Compound, Case, Theory, Remark, Result
ZnEt2 adsorbed on bare β-Mo2N(001), "coverage 0.69 per nm², intact", vdW-DF2, "the surface is metastable, as it has a lower form; at best metastable, as a reacted form is lower in r2SCAN+rVV10", shortest bond from adsorbate Zn to surface Mo 2.73 Å
Zn(N(CH3)2)(C2H5) adsorbed on Mo(110), -, rev-vdW-DF2, -, shortest Zn–Mo bond length between adsorbate and surface 2.76 Å; shortest N–Mo bond length between adsorbate and surface 2.07 Å; Zn-C bond length of the adsorbed species 1.98 Å; C–C bond distance in the adsorbate 1.53 Å; Zn-N bond length of the adsorbed species 2.36 Å; C-N bond length of the adsorbed species 1.47 Å